Crystal	Space group	System	Method	Surface energy [J/m2]
ThSi2	P6/mmm	(10-11) surface	r2SCAN+rVV10	1.18